Computed values

According to ωB97M-V/SMD//B3LYP-D4 with no outer waters, aqueous [Cr(C2H7NO)(H2O)5]³⁺ (octahedral, quartet, ligand bound by 1 alcohol O, protonated at amine N; ligand, in any protonation state: ethanolamine) has a Wiberg bond order from Cr to the ligand's alcohol O of 0.71, a smallest Wiberg bond order among the Cr–OH2 bonds of 0.26 and a max. WBI(Cr–OH2) of 0.33.